Calculated properties

| crystal | space group | system | functional | workfunction [eV] |
|---|---|---|---|---|
| (010) orthorhombic Ho2Pt surface | Pnma | - | r2SCAN | 3.2 |
| (0001) trigonal NaSr2Ta3O9 surface | P-3c1 | - | r2SCAN | 2.2 |
| (211) cubic Ru4AlSi3 surface | Im-3m | - | r2SCAN | 4.6 |
| (010) orthorhombic Cu3Al4Si4 surface | Ibam | - | r2SCAN | 4.5 |
| (211) tetragonal Ni4SiB surface | P4/nbm | nonmagnetic calculation | r2SCAN | 5.0 |
| (331) cubic CuSb2 surface | Fm-3m | - | r2SCAN+rVV10 | 4.5 |
| (10-11) rhombohedral CaCu2Al surface | R-3m | - | r2SCAN | 2.7 |
| (331) cubic Sc2CdZn surface | Fm-3m | - | r2SCAN | 3.6 |
| (01-12) rhombohedral Ir3B2 surface | R-3c | - | r2SCAN | 5.2 |
| (114) orthorhombic Ba3Ag4Ga4 surface | Immm | - | r2SCAN | 3.0 |
| (110) tetragonal ZrPd2 surface | I4/mmm | - | r2SCAN | 4.1 |
| (510) tetragonal ZnSc12N13 surface | I4/m | - | r2SCAN | 4.2 |
| (11-21) WC-type chromium monocarbide surface | - | nonmagnetic calculation | r2SCAN | 3.5 |
| (001) monoclinic CuB3SeS3 surface | C2/m | - | r2SCAN | 4.7 |
| OsIr3Al4 | Im-3m | (211) surface | PBEsol | 4.9 |
| (01-15) trigonal ScMg8N2 surface | P-3m1 | - | r2SCAN | 3.7 |